First-principles data

DFT-PBEsol run on Ba2SrO3 (Immm) finished: E_f = -2.7 eV/atom
hybrid DFT (HSE06) run on Au3Pt (P-6m2), (11-20)-oriented surface, slab thickness = 7.0 Å (remark: doubtful) finished: D(E) averaged from about 0.2 eV below to about 0.2 eV above E_F = 0.329 states/eV per atom
AM05 run on Rb3S2Se2Ta (Fmm2) finished: volume = 35 Å^3/atom
PET-OMat-S (machine-learned potential) run on Ti2NbAl5 (I4/mmm) finished: E_f = -0.4 eV/atom
DFT-PBEsol run on Cu4In3Te8Tl (C2) finished: volume = 30 Å^3/atom
rev-vdW-DF2 run on Ag3PS4 (Pmn21), bismuth atom occupying a silver lattice site (Bi(Ag)) (site 1 of 2), 1 in every 12 substituted (remark: doubtful: it includes the strain energy of another functional's geometry) finished: ΔE_sub = 0.5 eV
DFT (r2SCAN) run on PdPt3W2 (Pmm2) finished: E_f = -0.3 eV/atom
r2SCAN+SOC run on CuIn4Pd (I422) finished: D(E) averaged from about 0.4 eV below to about 0.4 eV above E_F = 0.368 states/eV per atom
PET-OMAD-S (machine-learned potential) run on Ge6Nb2W (C222) finished: Voigt–Reuss–Hill shear modulus = 105.8 GPa, Hill Young's modulus E_H = 259.5 GPa, largest normal-mode wavenumber at the simulation cell's Brillouin-zone center = 261.5 cm⁻¹, VRH Poisson's ratio = 0.227, v_L (polycrystal) = 5.590 km s⁻¹, polycrystalline transverse sound velocity = 3.323 km s⁻¹
HSE06+D3(BJ) run on Hf3S7TeZr (Pm), neutral zirconium-on-hafnium antisite (Zr(Hf)) (next to 4 S), 24-atom cell, chemical potentials of the pure elements (remark: doubtful: it includes the strain energy of another functional's geometry) finished: ΔE_f = 0.0 eV
hybrid DFT (HSE06) run on Cd3HgS2Se2 (R3m), gallium atom occupying a mercury lattice site (Ga(Hg)), 1 in every 4 substituted (remark: doubtful) finished: ΔE_sub = -0.3 eV
hybrid DFT (HSE06) run on CFLaN2 (P21/m), (110)-oriented surface, slab thickness = 6.3 Å (remark: doubtful: the cells may differ in a second way, such as a distortion that only some of them made, so their differences needn't come from the stated change) finished: ionization potential = 6.2 eV
DFT (r2SCAN) run on Ba3Sc2Cu2O5S2 (I4/mmm), neutral O vacancy (site 1 of 2), 28-atom cell finished: mean outward displacement of first-shell atoms from the defect site = -0.039 Å, displacement d_max of the most displaced host atom = 0.045 Å
DFT (r2SCAN) run on Y3CuAl3Si2 (P31m), Ga substituting for Al, 1 in 9 finished: unit-cell edge length a = 6.914 Å, c-axis lattice parameter = 4.166 Å, average distance from the impurity site to the 6 nearest atoms = 2.749 Å, relative variation of the volume per atom = -0.070 %
DFT (r2SCAN) run on In3Pd12Pt (P4/mmm), neutral indium vacancy (V(In)) (site 2 of 2), 32-atom cell, chemical potentials of the pure elements finished: ΔE_f = 3.5 eV
TM run on AlAs2In3Sb2 (Pmm2), neutral arsenic vacancy (V(As)) (next to 2 Al and 2 In), 32-atom cell, chemical potentials of the pure elements (remark: doubtful: it includes the strain energy of another functional's geometry) finished: ΔE_f = 3.0 eV